With HSE, we obtain for Li₂ScMnS₄ (P2/m) a DOS near E_F (about ±0.4 eV) of 0.115 states/eV per atom, a spin polarization around the Fermi energy of 99.70 % and a maximum site-projected spin moment of 4.075 μ_B.